Simulation summary

Q: What does r2SCAN give for monoclinic Pb₄Mg₂S₃Se₃ in C2/m, #12 (fixed Pb₄Cd₂S₃Se₃ cell)?
A: The average nearest-neighbor distance ⟨dNN⟩ is 2.813 Å and the average of the 6 shortest interatomic distances from the Mg site is 2.825 Å.

Task: estimate the HSE12s result for ScHf3O2S2 in P3m1 (on the lattice of ScHf3C2S2).
Answer: calculated electronic band gap 0.00 eV

Q: What does OFR2 give for MgRu2Al3 in P4/mmm?
A: The volume per atom is 14.5 Å³/atom.

Task: estimate the r2SCAN result for monoclinic Na₅HBr₃F in Cm, #8.
Answer: volume per atom 21.5 Å³/atom

Task: estimate the r2SCAN result for BaPd2Si in R-3m.
Answer: electrical resistivity at 300 K 18.2 uOhm cm

Task: estimate the r2SCAN+rVV10 result for L12 ScIr₃ in Pm3̄m, #221.
Answer: D(E) averaged from about 0.2 eV below to about 0.2 eV above EF 0.988 states/eV per atom and average vF 4.094 10⁵ m/s

Task: estimate the HLE16 result for tetragonal Cs₅AuS₂Se in P4/mmm, #123.
Answer: average electron effective mass 0.55 m_e

Q: What does HSE06 give for Hg4MgS4Te in Imm2 (remark: doubtful)?
A: The harmonic mean of the directional hole effective masses is 0.165 m_e.

Task: estimate the HSE06 result for rhombohedral SrMgAl₂ in R3m, #160.
Answer: D(E) averaged from about 0.2 eV below to about 0.2 eV above EF 0.523 states/eV per atom and average vF 5.542 10⁵ m/s

Q: What does HSE06 give for cubic MnRuPdAl in F4̄3m, #216 (remark: not the ground state)?
A: The C44 is 103.4 GPa, the largest single-site spin moment (m_max) is 4.205 Bohr magnetons, the Poisson's ratio (Hill) is 0.277, the longitudinal wave velocity of the polycrystalline aggregate is 5.849 km s⁻¹, the polycrystalline transverse sound velocity is 3.248 km s⁻¹ and the θD from the mean sound velocity is 446.5 K.

Task: estimate the r2SCAN result for monoclinic ZnAl₂GeN₄ in Pm, #6.
Answer: volume per atom 10.9 Å³/atom

Q: What does LDA give for CuSnBi in F-43m?
A: The E_f is 0.09 eV/atom.

Task: estimate the SG4 result for cubic TiVMoCu in F4̄3m, #216.
Answer: volume per atom 13.9 Å³/atom

Task: estimate the r2SCAN result for rhombohedral Ga₅NP₄ in R3m, #160.
Answer: density 4.382 g/cc, average nearest-neighbor distance ⟨dNN⟩ 2.234 Å, cell length a 3.739 Å, c lattice constant 45.70 Å and mean first-shell distance ⟨R⟩ for the Ga site 2.285 Å

Task: estimate the PET-OMat-S (machine-learned potential) result for RbNaBr2 in R-3m (remark: without LO-TO splitting).
Answer: highest-frequency Γ mode without LO–TO splitting 141 1/cm

Task: estimate the vdW-DF3-opt1 result for KRbNa2ZrS3Se in Cm (remark: doubtful: the cells may differ in a second way, such as a distortion that only some of them made, so their differences needn't come from the stated change).
Answer: volume per atom 34.4 Å³/atom

Task: estimate the PBEsol+SOC result for rhombohedral Fe₇Pd in R3̄m, #166.
Answer: net magnetic moment μ 2.35 Bohr magnetons per atom

Q: What does r2SCAN give for tetragonal Y₂BiO₂ in I4/mmm, #139 ((100) biaxial strain, ε∥ = +2.4%, ε⊥ = 0) (remark: doubtful)?
A: The elastic strain energy is 10.67 meV atom⁻¹.

Task: estimate the PBEsol result for orthorhombic PbCd₄Se₅ in Imm2, #44 ([100], [010] shear strain component = +3.6%).
Answer: elastic strain energy 0.777 meV atom⁻¹ and shear stress 0.231 GPa

Task: estimate the LDA result for trigonal W₄Nb₂C₃Si₃ in P3m1, #156.
Answer: E_f -0.18 eV/atom

Task: estimate the HSE06 result for IrNiGe4 in P4/mmm.
Answer: volume per atom 16.1 Å³/atom

Q: What does HISS give for tetragonal Zr₂Sn in I4/mcm, #140?
A: The D(E) averaged from about 0.2 eV below to about 0.2 eV above EF is 0.350 states/eV per atom, the isotropic shear modulus μ (Hill approximation) is 77.14 GPa, the aggregate Young's modulus Y (VRH) is 190.4 GPa, the C11 is 201.3 GPa, the C12 is 75.43 GPa and the C13 is 70.09 GPa.

Q: What does HSE06 give for orthorhombic Sc₂Ni₅RhB₄ in Cmmm, #65?
A: The calculated electronic band gap is 0.00 eV.

Task: estimate the HSE12s result for Ag (ε_[110] = +1%, uniaxial).
Answer: calculated electronic band gap 0.00 eV
Experimentally, unstrained Ag (Fm-3m) has a band gap of 0 eV (a metal, no gap).